First-principles data

Compound	Space group	Case	Functional	Remark	Result
β-silicon nitride	-	B_Si-Mg_Si, charge -2, spin 1/2, about Cs symmetry, nucleus: B with 4 N at 1.56 to 1.63 Å, part of the defect, 1.56 Å from the atom with the most spin	HSE	in a test radical the isotropic part was over 25% off the all-electron value	¹¹B isotropic HFCC -21.5 MHz; A_dip(¹¹B) (A∥ = A_iso + 2A_dip) 2.57 MHz
Ru(acac)2 adsorbed on Al/Ru-terminated RuAl(110)	-	acac: acetylacetonate	r2SCAN+rVV10//rev-vdW-DF2	the same calculation in rev-vdW-DF2 missed its lab check; the slab's lower magnetic state isn't used	formation energy (reference phases: Ru(s), CH4(g), H2O(g), H2(g)) 9.46 eV
gaseous Ru(CO)3(PH3)	-	name: tricarbonyl(phosphine)ruthenium	binary-encounter-Bethe (BEB) theory on G0W0 levels//ωB97X-D3(BJ)	not checked against measurements	maximum of the total ionization cross section σ_ion(E) for electron collisions 20.8 Å²; peak position of the electron-impact ionization cross section 78 eV
amorphous In-Zn oxide (In:Zn = 1:2)	-	O atom (bonded to 4 In; 2.62 Å from the defect) at an O vacancy (charge +2; the missing O was bonded to 2 In and 2 Zn; nearest metals In at 2.4 Å, In at 2.4 Å, Zn at 2.5 Å, Zn at 2.5 Å and Zn at 2.8 Å)	r²SCAN	not checked against measurements; a learned potential made the glass; includes a lasting rearrangement of the glass; without the cell's charged background, about 0.2 eV higher per unit of positive charge; with the core hole its sign may differ	initial-state chemical shift of the O 1s binding energy from its mean in the defect-free film 0.42 eV; O 1s binding energy shift in the initial-state approximation, relative to the same atom without the defect 0.35 eV
amorphous In-Ga-Zn oxide (In:Ga:Zn = 1:4:1)	-	Zn atom (bonded to 4 O; 3.37 Å from the defect) at interstitial H (charge +1; as a hydroxyl; nearest metals Ga at 2.4 Å, Zn at 2.5 Å, In at 2.6 Å, In at 2.8 Å and Zn at 3.4 Å)	r²SCAN	such values missed their lab check; a learned potential made the glass	electric quadrupole interaction constant C_Q(⁶⁷Zn) 30.1 MHz; EFG asymmetry parameter η 0.40
adsorbate-free Rh(111)	-	band of the symmetric C-H stretch of CH3 bonded to Al and Rh (one mode per cell) at the reacting site before the step Cl* + AlMe2* → AlMe2Cl (earlier: AlMe2Cl monomer dissociates at its bond to Cl), 1.0 nm² cell	rev-vdW-DF2	such values missed their lab check in r2SCAN+rVV10	harmonic vibrational frequency 2873 1/cm
the product complex of the gas-phase silylation Zr(N(CH3)2)4 + SiH4 → Zr(N(CH3)2)3(SiH3) + HN(CH3)2	-	singlet	ωB97X-D3(BJ)	-	distance between the H and N atoms that become bonded in the reaction 1.02 Å; Mayer bond order (MBO) of the H–N bond created during the reaction 0.94
H interstitial in an amorphous In-Si mixed oxide (In:Si = 5:1 by moles of metal)	-	155-atom sample no. 2, Fermi level at the conduction band minimum, against ½H2	HSE	a learned potential made the glass; not checked against measurements	formation energy at the most stable site in charge state +1 -1.49 eV; energy of formation at the most favourable site (charge -1, only the hydride included at -1) 0.49 eV
5-coordinate surface site on α-AlF3(01-12)	-	ligand transfer F* + SOCl2 → Cl* + SOFCl, which hands Cl to a top Al atom (originally bonded to 5 F), 1.92 nm² cell	r2SCAN+rVV10	the ligand ends on another atom	final-state Cl-Al distance between the intended bonding atoms 3.80 Å
Ir(MeCp)(cod) adsorbed on Ir(111) precovered with 7.4 O per nm²	-	1.61 nm² cell, cod: 1,5-cyclooctadiene	RPBE//rev-vdW-DF2	the same calculation in rev-vdW-DF2 missed its lab check on clean surfaces; includes a transfer of charge that depends on the cell, and is probably overstated; it binds differently on the clean surface	ΔE_ads relative to the clean surface (positive = weaker adsorption) -0.25 eV
Cl2 on unpassivated GaAs(110)	-	coverage 0.74 per nm², intact	r2SCAN+rVV10	this method missed its lab check; at best metastable, as a reacted form is lower in r2SCAN+rVV10	E_slab+ads − E_slab − E_ads,free -0.70 eV
4H-SiC	P63mc	vanadium (V, which isn't a vacancy) on Si's site next to a vacancy of C, 4H polytype, charge +1, spin 1, on the hexagonal site of C and the hexagonal site of Si, about C3v symmetry, nucleus: Si with 4 C at 1.88 to 1.89 Å, 3.28 Å from the atom with the most spin, mean of 3 alike	r2SCAN on HSE06 geometries	the isotropic part lacks core polarization	A_iso(²⁹Si) -9.34 MHz; anisotropic ²⁹Si hyperfine constant b (A∥ = a + 2b) -0.72 MHz
amorphous Ga-Zn-O with Ga:Zn = 1:1	-	O atom (bonded to 3 Ga and 1 Zn; to 2 Ga and 1 Zn without the defect; 2.88 Å from the defect) at interstitial H (charge -1; as a hydroxyl; nearest metals Zn at 2.4 Å, Zn at 2.5 Å, Ga at 2.6 Å, Zn at 2.7 Å and Ga at 2.9 Å)	r²SCAN	such values missed their lab check; a learned potential made the glass; metals trap two of the electrons; the sign means little, as η is near 1	¹⁷O quadrupolar coupling constant C_Q -3.05 MHz; EFG asymmetry parameter η 0.97
amorphous In-Ga-O with In:Ga = 2:1	-	In atom (bonded to 6 O at 2.12 to 2.57 Å), defect-free, quenched sample 4	LAK on r2SCAN geometries	such values missed their lab check, which had only other elements; a learned potential made the glass	¹¹⁵In nuclear quadrupole coupling constant (C_Q) 186 MHz
θ-aluminum oxide	C2/m	Be–vacancy pair moving on the Al sublattice, path: the lowest for long-range travel along one line, charge -4	r²SCAN	the pair may not be bound; a rival form or path lies close; not checked against measurements	ΔV_m (> 0 if the migration barrier rises under compression) 5.1 Å3; dE_m/dε for in-plane biaxial strain, (001) plane (ε > 0 in tension) -259 meV/%; change in migration barrier per unit tensile strain, uniaxial stress along [100] 51 meV/%
an adatom of Cr on free-standing monolayer phosphorene	-	-	r2SCAN+rVV10	the same atoms are lower as another defect; not checked against measurements	E^f[D^0] with bcc Cr as the Cr reservoir 1.93 eV
otherwise clean Si0.5Ge0.5(001)-2×1, strained to the lattice of Si (−2.0%)	-	reaction AsH* → As* + H* (decomposition of an adsorbed fragment; the group's H moves to a surface Si atom that is two bonds from its site) bridging the two atoms of one dimer (Si and Si), 2.36 nm² cell	RPBE//r2SCAN+rVV10	not checked against measurements; one random arrangement of the alloy	reaction energy ΔE -0.08 eV
hydroxyl-covered monoclinic HfO2(001) with 7.6 bridged OH groups per nm²	-	band of the bend of OH bonded to two Hf (the 3rd highest in wavenumber of 5 such; one mode per cell) at the reacting site after the step O-H* + (O)2HfCl2* → (O)3HfCl* + HCl (earlier: HfCl4 binds at O-H and loses Cl as HCl, then the grafted group loses Cl as HCl to another O-H; one surface proton had also moved), 1.1 nm² cell	GGA-PBEsol	such values missed their lab check in r2SCAN+rVV10; the product may have lower forms	harmonic vibrational frequency 983 1/cm
adsorbate-free W(110)	-	C atom (bonded to H, 2 C and Mo, and to W of the surface; C-C 1.45 to 1.53 Å, C-Mo 2.32 Å, C-surface W 2.33 Å) of intact adsorbed Mo(C6H6)2, coverage 0.88 per nm²	r2SCAN+rVV10	partly dissociated, with a bond stretched by over 18%	C–H bond length 1.09 Å; vertical offset Δz from the highest non-H atom of the pre-adsorption surface 2.4 Å
O on C's site with added H near the interface of nitrided SiO2 on the polar faces of 4H-SiC	-	6.8 Å into the 4H-SiC from interface 1, the Si face, (0001), of 4H-SiC against nitrided SiO2	HISS	one site in one model; shallow levels aren't counted; the passivant doesn't stay bonded at the defect	lowest-formation-energy charge state with the Fermi level at the valence band edge of 4H-SiC 3 e; stable charge state at the CBM of 4H-SiC -1 e
RuTi	Pm-3m	Sn_Ti	r²SCAN	not checked against measurements	solution energy of Sn relative to bulk Sn and bulk Ti 0.88 eV
a Ga vacancy near the interface of pseudomorphic Al0.5Ga0.5N on GaN(0001)	-	6.2 Å into the GaN from interface 1, the Ga face, (0001), of GaN against Al0.5Ga0.5N, at a site bonded to 4 N	TASK	one site in one model; the defect moves or rebonds away from this site; a broken-symmetry spin state; the same calculation in HSE06 missed its lab check	disproportionation energy U_eff for 2 D^q → D^(q+1) + D^(q−1), q = +2 -0.75 eV; disproportionation energy U_eff for 2 D^q → D^(q+1) + D^(q−1), q = +1 0.37 eV
regular Si atom (as a self-trapping site) near the interface of HfO2/SiO2 on Si0.75Ge0.25(001) strained to Si	-	2.4 Å into the amorphous SiO2 from interface 4, the lower (001) face of Si0.75Ge0.25 against SiO2, at a site bonded to 4 O, Fermi level at the VBM of Si0.75Ge0.25	HISS	one site in one model; not checked against measurements	charge-state 0 formation energy measured from the as-built neutral site 0.00 eV
splitting of surface-bound H2O into surface-bound OH and H on the Al/Rh-terminated (110) face of RhAl already carrying 3.0 AlCl adsorbates per square nanometer	-	1.01 nm² cell	RPBE//rev-vdW-DF2	the search may have missed a lower arrangement of the layer; any barrier to entering the layer is left out	apparent activation energy relative to the gas-phase reactant 0.52 eV